- AlEuGeH (P3m1): DFT (r2SCAN) elongation of the crystal's equilibrium form 1, equilibrium crystal shape (ECS) flatness 1.2, mean surface energy of the equilibrium morphology 1.05 J/m2, energy of formation of a 5 nm nanocrystal -0.490 eV per atom, particle sphericity from the Wulff construction 0.96, contribution of {0001} to the surface area of the equilibrium crystal shape (ECS) 15 %
- hexagonal europium sesquioxide: DFT (r2SCAN) elongation of the crystal's equilibrium form 1, equilibrium crystal shape (ECS) flatness 1.17, mean surface energy of the equilibrium morphology 0.91 J/m2, energy of formation of a 5 nm nanocrystal -2.998 eV per atom
- RhErSr3O6 (R-3c): DFT (r2SCAN) elongation of the crystal's equilibrium form 1.72, equilibrium crystal shape (ECS) flatness 1, area fraction of the dominant facet family in the Wulff shape 55 %, mean surface energy of the equilibrium morphology 1.20 J/m2, energy of formation of a 5 nm nanocrystal -2.712 eV per atom, particle sphericity from the Wulff construction 0.90
- MgReF6 (R-3): DFT (r2SCAN) elongation of the crystal's equilibrium form 1.09, equilibrium crystal shape (ECS) flatness 1, mean surface energy of the equilibrium morphology 0.46 J/m2, energy of formation of a 5 nm nanocrystal -2.850 eV per atom
- Ni4NdCa3 (P-6m2): DFT (r2SCAN) elongation of the crystal's equilibrium form 1, equilibrium crystal shape (ECS) flatness 2.17, area fraction of the dominant facet family in the Wulff shape 43 %, mean surface energy of the equilibrium morphology 0.73 J/m2, energy of formation of a 5 nm nanocrystal 0.002 eV per atom, particle sphericity from the Wulff construction 0.85